Computed values

LAK with a full core hole on r2SCAN geometries predicts that an O atom (neighbours Ga at 1.88 Å (which has 4 O), In at 2.18 Å (6 O), In at 2.26 Å (5 O), In at 2.29 Å (5 O); 2.72 Å from the defect) at an O vacancy (charge 0; the missing O was bonded to 2 In and 2 Zn; nearest metals Zn at 1.5 Å, Zn at 1.9 Å, In at 1.9 Å, In at 2.4 Å and Ga at 3.5 Å) in amorphous InGaZnO4 quenched at 270 K/ps (spectrum broadened by 1 eV, photon energies calibrated using the experimental ZnO peak) (remark: such values missed their lab check; a learned potential made the glass) has a photon energy at which the O K-edge absorption cross section first reaches 0.25 Mb of 532.03 eV, a normalized first moment of the O K-edge XAS spectrum over 528–548 eV of 538.15 eV, an O K-edge XANES peak energy (peak 1 of 2) of 533.5 eV and a position of the 2nd of 2 oxygen K-edge absorption peaks of 537.4 eV.